| Formula | Space group | Case | Method | Remark | Result |
|---|---|---|---|---|---|
| Na2CdGeS4 | Pc | no spin | r2SCAN+rVV10 | - | theoretical E_gap 2.77 eV |
| OsSb2O6 | P-1 | - | hybrid DFT (HSE06) | - | theoretical E_gap 1.53 eV |
| BaMnCrO6 | P2_1/c | - | r2SCAN+U | - | ΔEf -2.25 eV/atom |
| Sr4CoFeN4 | P21/m | - | PET-OMat, harmonic, on a structure that the potential relaxed and DFT didn't | - | frequency of the softest zone-centre optic mode with a machine-learning interatomic potential (negative when imaginary) 24 cm-1; highest Γ-point phonon frequency without LO-TO splitting (machine-learning potential) 838 cm-1; lowest cell-doubling zone-boundary phonon frequency (MLIP, imaginary modes shown as negative) 12 cm-1; frequency of the most unstable phonon mode with a machine-learned interatomic potential (negative, or 0 if all modes are stable) 0 cm-1; highest phonon wavenumber calculated with a machine-learning force field 838 cm-1; average phonon frequency from a machine-learning interatomic potential 245 cm-1 |
| CrNCl | Pmmn | - | r2SCAN+rVV10 | the magnetic order is undecided | magnetic moment per atom 0.67 μ_B/atom |
| AuNbSbTe4 | Cmcm | - | r2SCAN+rVV10 | - | average volume per atom 29.5 Å³ per atom |
| CaC2As2 | P-1 | - | DFT (r2SCAN) | - | ΔEf -0.46 eV/atom |
| Hf2Fe9Ge4Si2 | R-3m | - | DFT (r2SCAN) | - | theoretical E_gap 0.00 eV |
| CuAt | F-43m | - | the RPA on formation and cohesion (on r2SCAN's orbitals) | - | RPA formation energy -0.15 eV/atom; E_coh (RPA) 2.41 eV/atom |
| GeMo2O7 | C2/c | - | r2SCAN+rVV10 | - | average volume per atom 10.7 Å³ per atom |
| Ba3Sc2P4 | Pnna | - | PET-MAD, harmonic, on a structure that the potential relaxed and DFT didn't | - | frequency of the softest zone-centre optic mode with a machine-learning interatomic potential (negative when imaginary) -41 cm-1; highest Γ-point phonon frequency without LO-TO splitting (machine-learning potential) 376 cm-1; lowest cell-doubling zone-boundary phonon frequency (MLIP, imaginary modes shown as negative) -31 cm-1; frequency of the most unstable phonon mode with a machine-learned interatomic potential (negative, or 0 if all modes are stable) -41 cm-1; highest phonon wavenumber calculated with a machine-learning force field 379 cm-1 |
| Zr2MnRu | Fm-3m | - | DFT (r2SCAN) | - | ΔEf -0.30 eV/atom |
| MgAl2Se4 | Pm | - | AFQMC on cohesion (against r2SCAN+rVV10) | - | ΔE_coh (AFQMC − DFT) -0.06 eV/atom |
| PbGeI3 | P-3m1 | - | r2SCAN+rVV10 | - | ΔEf -0.48 eV/atom |
| Ni3(AsO4)2 | R-3m | - | r2SCAN+U | - | modulus of elasticity in shear 76 GPa; E 198 GPa |
| Ac2NI3 | P-1 | - | hybrid DFT (HSE06) | - | theoretical direct band gap 3.87 eV |